First-principles data

Calculations on monoclinic BaHfSiO5 (space group C2/c) with r2SCAN yield a theoretical electronic band gap of 4.87 eV.

With r2SCAN, we obtain for NaAu<sub>3</sub> (space group #156) a formation enthalpy of -0.24 eV atom⁻¹.

With r2SCAN, we obtain for CuMnVO<sub>5</sub> (space group #15) a magnetization M of 0.00 μB/atom.

With HSEsol, we obtain for PbIBr (space group #62) a theoretical electronic band gap of 3.19 eV.